Calculated properties

low-density a-InGaZnO4 (ρ = 4.75 g/cm³), In atom (bonded to 4 O; 3.60 Å from the defect) at an O vacancy (charge 0; the missing O was bonded to 1 In, 1 Ga and 2 Zn; nearest metals Zn at 2.1 Å, Ga at 2.2 Å, In at 2.3 Å, Zn at 2.4 Å and Zn at 3.0 Å) / LAK on r2SCAN geometries (remark: such values missed their lab check, which had only other elements; a learned potential made the glass) / quadrupole coupling constant C_Q of ¹¹⁵In -315 MHz
amorphous In-Ga-Zn-O (In:Ga:Zn = 4:1:1), In atom (bonded to 6 O at 2.07 to 2.38 Å), defect-free, quenched sample 4 / r2SCAN with semicore states (remark: such values missed their lab check, which had only other elements; a learned potential made the glass) / quadrupole coupling constant C_Q of ¹¹⁵In 262 MHz
amorphous-phase In2O3, In atom (bonded to 5 O at 2.06 to 2.27 Å), defect-free, quenched sample 3 / r2SCAN with semicore states (remark: such values missed their lab check, which had only other elements; a learned potential made the glass) / quadrupole coupling constant C_Q of ¹¹⁵In -182 MHz
a-In-Ga-O (cation ratio In:Ga = 1:2), In atom (bonded to 6 O at 2.12 to 2.29 Å), defect-free, quenched sample 2 / r2SCAN meta-GGA (remark: such values missed their lab check, which had only other elements; a learned potential made the glass) / quadrupole coupling constant C_Q of ¹¹⁵In 197 MHz / quadrupolar asymmetry 0.85
a-In-Ga-O (cation ratio In:Ga = 3:1), In atom (bonded to 6 O; to 5 O without the defect; 2.79 Å from the defect) at interstitial H (charge +1; as a hydroxyl; nearest metals Ga at 2.3 Å, In at 2.6 Å, In at 2.8 Å, In at 3.0 Å and In at 3.0 Å) / LAK on r2SCAN geometries (remark: such values missed their lab check, which had only other elements; a learned potential made the glass) / quadrupole coupling constant C_Q of ¹¹⁵In -162 MHz
amorphous In-Ga-Zn-O (In:Ga:Zn = 10:1:1), In atom (bonded to 6 O; 3.65 Å from the defect) at an O vacancy (charge 0; the missing O was bonded to 4 In; nearest metals In at 1.9 Å, In at 2.1 Å, In at 2.3 Å, In at 2.3 Å and In at 3.4 Å) / LAK on r2SCAN geometries (remark: such values missed their lab check, which had only other elements; a learned potential made the glass) / quadrupole coupling constant C_Q of ¹¹⁵In 153 MHz
amorphous In-Ga-Zn oxide (In:Ga:Zn = 5:1:6), In atom (bonded to 4 O; to 5 O without the defect; 2.49 Å from the defect) at an O vacancy holding one H (charge +1; as H on metal; the missing O was bonded to 1 In, 1 Ga and 1 Zn; nearest metals Ga at 1.8 Å, Zn at 2.0 Å, In at 2.5 Å, Zn at 3.3 Å and In at 3.8 Å) / HSE06 on r2SCAN geometries (remark: such values missed their lab check, which had only other elements; a learned potential made the glass; the sign means little, as η is near 1) / quadrupole coupling constant C_Q of ¹¹⁵In -269 MHz
a-In-Ga-O (cation ratio In:Ga = 1:1), In atom (bonded to 6 O; 3.20 Å from the defect) at an O vacancy (charge +2; the missing O was bonded to 1 In and 2 Ga; nearest metals Ga at 1.8 Å, In at 2.3 Å, Ga at 2.7 Å, Ga at 2.8 Å and In at 3.2 Å) / r2SCAN meta-GGA (remark: such values missed their lab check, which had only other elements; a learned potential made the glass; includes a lasting rearrangement of the glass) / quadrupole coupling constant C_Q of ¹¹⁵In 157 MHz / quadrupolar asymmetry 0.75